Within HSE06 on r²SCAN geometries, C-site N at the 30° Si-core Shockley partial in silicon carbide (space group F-43m, No. 216) (Burgers vector 1/6⟨112⟩, line along ⟨110⟩, glide plane (111), core structure: glide set, with its core atoms paired along the line, one defect per 12.3 Å of line) (remark: the same calculation in r2SCAN missed its lab check in Si) is found to have a binding energy to the dislocation (positive if they attract, Fermi level 0.77 eV above the valence band) of 0.28 eV and a binding energy to the dislocation (positive if they attract, Fermi level 2.23 eV above the valence band) of 0.28 eV.